DFT results

Si on As's site with added H near the interface of Al2O3 on As-terminated In0.5Ga0.5As(001) (3.8 Å deep in In₀.₅Ga₀.₅As, interface 1, top As-terminated In₀.₅Ga₀.₅As(001)/Al₂O₃ interface) was studied in r²SCAN (remark: one site in one model; one charge is only metastable; the passivant doesn't stay bonded at the defect; its depth differs with its charge; the same calculation in HSE06 missed its lab check), where its defect transition level (0/-1) above EV of In₀.₅Ga₀.₅As equals 1.29 eV, its defect transition level (0/-2) above EV of In₀.₅Ga₀.₅As equals 0.86 eV and its defect transition level (-1/-2) above EV of In₀.₅Ga₀.₅As equals 0.43 eV.
Within HSE, an H-decorated As vacancy near the interface of In₀.₅Ga₀.₅As grown pseudomorphically on InP(001) (d_int = 0.8 Å (in In₀.₅Ga₀.₅As, from interface #1)) (remark: one site in one model; its depth differs with its charge; this method missed its lab check) is found to have a defect transition level (+2/0) above EV of In₀.₅Ga₀.₅As of 0.16 eV.